Simulation summary

- Pd3In/Rh(111) at +1.5% strain, 170 °C: RPBE adsorption energies and vibrations in a desorption rate by detailed balance desorption temperature 324 K
- Pd/Ru(0001) surface (T = 90 °C): RPBE adsorption energies and vibrations in a desorption rate by detailed balance desorption temperature 311 K
- Pd(111) surface under −2% strain at 200 °C: RPBE adsorption energies and vibrations in a desorption rate by detailed balance desorption temperature 478 K
- Pt(111) at −2% strain, 180 °C: RPBE adsorption energies and vibrations in a desorption rate by detailed balance desorption temperature 386 K
- Pt3Sn/Pt(111) (ε = +1.5%, T = 150 °C): RPBE adsorption energies and vibrations in a desorption rate by detailed balance desorption temperature 326 K
- Rh3Ag/Rh(111) surface (T = 100 °C): RPBE adsorption energies and vibrations in a desorption rate by detailed balance desorption temperature 475 K